Within DFT (r2SCAN), AlFe3NbSc (R3m, no. 160) is found to have a volume of 14.5 Å³/atom.
RbNaS2 (P-62m) was studied in r2SCAN+rVV10, where its calculated band gap equals 1.50 eV.
LaO14Ru3V2 (C2, no. 5) was studied in r2SCAN+U (remark: the magnetic order is undecided), where its magnetic moment equals 0.00 μB/atom.
Cu3FeO9Rh4 (P-6m2, no. 187) was studied in r2SCAN+U, where its gain of the lowest order found, collinear or not, over the try's own equals 23.0 meV per magnetic atom, its gain of a non-collinear order over the lowest collinear one equals 23.0 meV per magnetic atom and its lead of the lowest order, collinear or not, over parallel spins equals 347 meV per magnetic atom.
Within r2SCAN+rVV10, AsNiZn (F-43m, no. 216) is found to have a volume of 14.6 Å³/atom.
Mn4PdPt3 (I4/mmm) was studied in DFT (r2SCAN), where its formation energy equals -0.71 eV/atom.
Within DFT (r2SCAN), Be3OTi (P3, no. 143) is found to have a density of 3.17 g/cm³, an energy above competing phases of 86 meV/atom, a cohesive energy of 5.04 eV/atom and a states at Fermi level of 0.24 per eV per atom.
Within DFT (HSE06), K2LiTi5O12 (P1) (start: HSE06) is found to have a band gap of the HSE06 run from which G0W0 starts of 2.22 eV.